Calculated properties

Task: estimate the transition-state theory on r2SCAN+rVV10 result for the reaction O-H* + Ru(acac)2(CO)2 → O-Ru(acac)(CO)2* + Hacac (Ru(acac)2(CO)2 = bis(acetylacetonato)dicarbonylruthenium) at a full inhibitor layer of (dimethylamino)trimethylsilane (bound by SiMe3(NMe2) + H* → SiC3H9* + C2H7N; 2.8 per nm²), less one molecule per cell, on amorphous SiO2 with 4.1×10¹⁴ OH/cm² (1.45 nm² cell, gas at 10 Pa) (remark: not checked against measurements; one patch of a glass that a learned potential made; the slab has a lower form; with estimated vibrations).
Answer: Arrhenius activation energy for desorption of the gaseous product at 250 °C 0.78 eV, log10 of the prefactor of desorption of the gaseous product in s⁻¹ at 250 °C 18.9 and common logarithm of k_des in s⁻¹ for the volatile product at 250 °C 11.3